First-principles data

Formula	Space group	System	Functional	Remark	Result
BaSn<sub>2</sub>Te<sub>3</sub>	#164	(10-10) slab, 15.9 Å slab	HSE	-	calculated band gap 1.00 eV
Lu2Ge2O7	C2/m	(110) surface, 10.7 Å film	vdW-DF2	-	calculated band gap 3.46 eV
GeMgO<sub>6</sub>Y<sub>2</sub>	#148	Ge<sub>Mg</sub> (q = 0) center, vs. pure elements, 40 atoms/cell	HSE	doubtful: it includes the strain energy of another functional's geometry	ΔE<sub>f</sub> 5.69 eV
Na2CaBr4	C2/m	-	GGA-PBEsol	-	mean atomic volume 29.8 Å³/atom